DFT results

We ran r2SCAN ΔSCF on a Ga atom (with a share of the trapped electrons; neighbours O at 1.84, 1.85 and 1.86 Å; nearest metal Ga at 2.43 Å; 1.61 Å from the defect) at an O vacancy (charge 0; the missing O was bonded to 2 Ga and 1 Zn; nearest metals Ga at 1.5 Å, Ga at 1.6 Å, Zn at 2.4 Å, Ga at 3.3 Å and Zn at 3.5 Å) in amorphous 1:3:6 indium-gallium-zinc oxide (remark: not checked against measurements; a learned potential made the glass) and found that its EB(Ga 2p) − ⟨EB(Ga 2p, defect-free film)⟩ is -0.59 eV.
We ran LAK ΔSCF on r2SCAN geometries on a Ga atom (neighbours O at 1.87, 1.92, 1.96 and 1.97 Å; H at 1.69 Å; nearest metal Zn at 2.77 Å; 1.69 Å from the defect) at an O vacancy holding two H (charge 0; as two H on metals; the missing O was bonded to 3 Ga; nearest metals Ga at 1.8 Å, Ga at 2.1 Å, Ga at 2.2 Å, Ga at 3.1 Å and Zn at 3.4 Å) in amorphous Ga-Zn oxide (Ga:Zn = 5:1) (remark: not checked against measurements; a learned potential made the glass) and found that its EB(Ga 2p) − ⟨EB(Ga 2p, defect-free film)⟩ is -0.02 eV.
When a Ga atom (bonded to 1 O at 1.84 Å and 2 N at 1.85 Å; 2.0 Å from the defect's centre; 1.1 Å into the GaN from the interface) at an N vacancy (charge +3; 0.6 Å into the GaN from the interface) in a stack of SiO2 on GaN(1-100) is calculated with r2SCAN ΔSCF on HSE06 geometries (remark: atoms' shifts narrowly missed their lab check; one small model of the interface; includes a wider rearrangement of the stack; atoms move off their sites; not converged with the cell's size), the ΔBE(Ga 2p) vs. the interior average of defect-free GaN is 2.06 eV.
We ran r2SCAN ΔSCF on a Ga atom (neighbours O at 1.90, 1.98, 2.04 and 2.04 Å; H at 1.57 Å; nearest metal Ga at 3.12 Å; 1.57 Å from the defect) at an O vacancy holding two H (charge 0; as two H on metals; the missing O was bonded to 1 In and 2 Ga; nearest metals Ga at 2.0 Å, Ga at 2.2 Å, In at 2.3 Å, Ga at 2.8 Å and Ga at 3.5 Å) in amorphous In-Ga oxide (In:Ga = 1:2) (remark: not checked against measurements; a learned potential made the glass) and found that its EB(Ga 2p) − ⟨EB(Ga 2p, defect-free film)⟩ is -0.56 eV.
We ran HSE06 ΔSCF on r2SCAN geometries on a Ga atom (with a share of the trapped electrons; neighbours O at 1.88, 1.95 and 2.03 Å; nearest metal Zn at 2.51 Å; 1.62 Å from the defect) at an O vacancy with one H 2.1 Å away (charge -1; as H on metal; the missing O was bonded to 1 Ga and 2 Zn; the metals nearest to the vacant site are Zn at 1.4 Å, Ga at 1.6 Å, Zn at 2.8 Å, Zn at 3.4 Å and Zn at 3.6 Å) in amorphous-phase InGaZnO4 (remark: not checked against measurements; a learned potential made the glass; metals trap two of the electrons, and in HSE06 such forms are almost never as stable as charge +1; without the cell's charged background, about 0.2 eV higher per unit of positive charge) and found that its EB(Ga 2p) − ⟨EB(Ga 2p, defect-free film)⟩ is -0.79 eV.
We ran HSE06 ΔSCF on r2SCAN geometries on a Ga atom (with a share of the trapped electrons; neighbours O at 1.91, 1.91 and 1.93 Å; nearest metal Zn at 2.42 Å; 1.98 Å from the defect) at an O vacancy holding one H (charge -1; as H on metal; the missing O was bonded to 1 In, 1 Ga and 2 Zn; nearest metals Ga at 2.0 Å, Zn at 2.1 Å, Zn at 2.1 Å, In at 2.5 Å and Ga at 3.3 Å) in amorphous 3:1:2 indium-gallium-zinc oxide (remark: not checked against measurements; a learned potential made the glass; it may ionize in a larger cell; metals trap two of the electrons, and in HSE06 such forms are almost never as stable as charge +1; without the cell's charged background, about 0.2 eV higher per unit of positive charge) and found that its EB(Ga 2p) − ⟨EB(Ga 2p, defect-free film)⟩ is -0.68 eV.
We ran LAK ΔSCF on r2SCAN geometries on a Ga atom (neighbours O at 1.84, 1.87, 1.89, 1.99 and 2.16 Å; nearest metal Ga at 2.86 Å) in In-Ga-O in the amorphous phase (In:Ga at. ratio 2:1) (pristine, quenched model 6) (remark: not checked against measurements; a learned potential made the glass) and found that its EB(Ga 2p) − ⟨EB(Ga 2p, defect-free film)⟩ is 0.06 eV.
When the metal atom (of those within 4 Å) whose 1s level changes most at interstitial H (charge +1) in amorphous Ga-Zn oxide (Ga:Zn = 1:2) is calculated with r2SCAN ΔSCF (remark: not checked against measurements; a learned potential made the glass; without the cell's charged background, about 0.2 eV higher per unit of positive charge; most sites include a lasting rearrangement of the glass), the ΔEB(Ga 2p) relative to the Ga average in the defect-free film (mean of 10 sites where the atom is Ga) is 0.19 eV, the minimum Ga 2p core-level binding-energy shift over 10 Ga sites (relative to the Ga mean in the defect-free film) is -0.13 eV and the Ga 2p binding energy minus its mean over Ga atoms in the defect-free film, highest of 10 sites where the atom in question is Ga is 0.50 eV.
When a Ga atom (bonded to 4 O at 1.80 to 1.91 Å; 4.6 Å from the defect's centre; 4.5 Å into the amorphous InGaZnO4 from the interface) at an O vacancy with added H (charge +3; 1.6 Å into the amorphous InGaZnO4 from the interface) in a stack of amorphous Al2O3 on amorphous InGaZnO4 is calculated with HSE06 ΔSCF (remark: atoms' shifts narrowly missed their lab check; one small model of the interface; includes a wider rearrangement of the stack; an unsure alignment; atoms move off their sites; the passivant doesn't stay bonded at the defect), the Ga 2p chemical shift relative to the same atom in the absence of the defect is 0.77 eV.
We ran HSE06 ΔSCF on r2SCAN geometries on a Ga atom (neighbours O at 1.84, 1.84 and 1.95 Å; H at 1.60 Å; nearest metal Zn at 2.83 Å; 1.6 Å from the defect) at an O vacancy holding one H (charge +1; as H on metal; the missing O was bonded to 1 In, 1 Ga and 2 Zn; nearest metals Ga at 1.9 Å, Zn at 2.3 Å, In at 2.5 Å, Zn at 2.6 Å and Ga at 3.2 Å) in amorphous In-Ga-Zn oxide (In:Ga:Zn = 3:2:1) (remark: not checked against measurements; a learned potential made the glass; includes a lasting rearrangement of the glass; without the cell's charged background, about 0.2 eV higher per unit of positive charge) and found that its EB(Ga 2p) − ⟨EB(Ga 2p, defect-free film)⟩ is 0.49 eV.
We ran HSE06 ΔSCF on a Ga atom (bonded to 1 H at 1.84 Å and 4 N at 1.97 to 2.04 Å; bonded to the added H; 4.2 Å into the Al0.25Ga0.75N from the interface at the Ga face (0001) of GaN) at interstitial H (charge -1; 4.8 Å into the Al0.25Ga0.75N from the interface at the Ga face (0001) of GaN) in a stack of coherent epitaxial film of Al0.25Ga0.75N on the (0001) surface of GaN (remark: atoms' shifts narrowly missed their lab check; one small model of the interface; the alloy is an ordered stand-in) and found that its Ga 2p chemical shift relative to the same atom in the absence of the defect is -0.70 eV.
When a Ga atom (with a share of the trapped electrons; neighbours O at 1.86, 1.91 and 1.96 Å; nearest metal Ga at 2.42 Å; 1.7 Å from the defect) at an O vacancy (charge 0; the missing O was bonded to 3 Ga; nearest metals Ga at 1.7 Å, Ga at 2.2 Å, Ga at 2.2 Å, Ga at 3.4 Å and Ga at 3.5 Å) in In-Ga-O in the amorphous phase (In:Ga at. ratio 1:5) is calculated with LAK ΔSCF on r2SCAN geometries (remark: not checked against measurements; a learned potential made the glass; includes a lasting rearrangement of the glass), the EB(Ga 2p) − ⟨EB(Ga 2p, defect-free film)⟩ is -0.28 eV.